Calculated properties

crystal  case  theory  mean Tm charge state from Bader partitioning, positive for electron loss [e]
monoclinic (P21/c) Hf0.5Zr0.5O2 with Tm on 18.8% of the cation sites and compensating vacancies on 4.69% of the O sites  stress-free, one quasi-random Hf13Zr13Tm6O61 cell  r2SCAN+rVV10  2.21